First-principles data

a-InGaZnO$_{4}$ obtained at a quenching rate of 270 K ps⁻¹, Zn atom (bonded to 4 O; 2.47 Å from the defect) at interstitial H (charge +1; as a hydroxyl; nearest metals Ga at 2.4 Å, Zn at 2.5 Å, Zn at 2.6 Å, In at 2.9 Å and Zn at 2.9 Å)
functional: LAK on r2SCAN geometries
remark: such values missed their lab check; a learned potential made the glass; includes a lasting rearrangement of the glass
⁶⁷Zn quadrupole coupling C_Q (eQV_zz/h): -17.2 MHz